First-principles data

TASK gives an O vacancy near the interface of amorphous SiO2 on amorphous InGaZnO4 (model 2) (5.7 Å into the amorphous SiO2 from interface 2) (remark: one site in one model; a metastable level in HSE06; a lower state of another sort isn't counted; the same calculation in HSE06 missed its lab check) an ε(+2/+1) − E_VBM, a-InGaZnO4 of 1.65 eV.
r2SCAN meta-GGA gives an O vacancy with 2 N in place of 2 O beside it near the interface of amorphous Al2O3 on amorphous InGaZnO4 (0.6 Å into the amorphous Al2O3 from interface 1) (remark: one site in one model; involves a charge at which two N have bonded as N2 or its anion; includes a wider rearrangement of the stack; an unsure charge correction; the same calculation in HSE06 missed its lab check) an ε(+6/0) − E_VBM, a-InGaZnO4 of 1.50 eV.
HISS predicts that a Ga vacancy close to the interface between an amorphous HfO2 layer and the amorphous InGaZnO4 beneath it (in the amorphous InGaZnO4, 1.0 Å away from interface 1) (remark: one site in one model; one charge is only metastable; the defect moves or rebonds away from this site; includes a wider rearrangement of the stack; the same calculation in HSE06 missed its lab check) has an ε(-1/-2) − E_VBM, a-InGaZnO4 of 4.60 eV.